Calculated properties

With r2SCAN+rVV10, we obtain for the reaction Ru(tmm)(CO)3 → C7H5O3Ru* + H* (by C-H scission; Ru(tmm)(CO)3 = tricarbonyl(trimethylenemethane)ruthenium) at a full inhibitor layer of diethyl disulfide (bound by Et2S2 → 2 C2H5S*; 2.5 per nm²) on bare Ru(0001) (1.57 nm² cell) (remark: an unconfirmed saddle; the inhibitors move aside, over an unknown barrier) a Bader charge of the reacting Ru atom at the transition state of 0.13 e, a Bader charge of the reacting C atom at the transition state of -0.32 e and a Bader charge of the reacting H atom at the transition state of -0.06 e.
With r2SCAN+rVV10, we obtain for the reaction Ru(CO)3(dmbd·H)* + H2 → RuH(CO)3* + dmbd·H2 on amorphous WO3 with 4.1 OH per nm² (a model of tungsten's native oxide), carrying the product of O-H* + Ru(dmbd)(CO)3 → O-Ru(CO)3(dmbd·H)* (1.46 nm² surface unit cell) (remark: one patch of a glass that a learned potential made) a Bader charge of the reacting Ru atom at the transition state of 1.07 e and a Bader charge of the reacting C atom at the transition state of -0.21 e.
Calculations on the reaction Ru(Et-chd)* + H2 → Ru(H2)* + Et-chd (with the co-reactant's H-H bond parted) on amorphous Ta2O5 with 4.7 OH per nm², carrying the product of Ru(PhEt)(Et-chd) → RuC8H12* + C8H10* (and then C8H10 leaves to the gas) (1.27 nm² surface unit cell) with r2SCAN+rVV10 (remark: one patch of a glass that a learned potential made; the precursor's own reaction is doubtful; the slab has a lower form) yield a Bader charge of the reacting Ru atom at the transition state of 0.79 e.
Calculations on the reaction RuO4 → RuO3* + O* on W(110) with a (2×1) array of threefold-coordinated O adatoms at a coverage of 0.5 ML (1.13 nm² surface unit cell) with r2SCAN+rVV10 (remark: other bonds change too) yield a Bader charge of the reacting Ru atom at the transition state of 1.38 e and a Bader charge of the reacting O atom at the transition state of -1.13 e.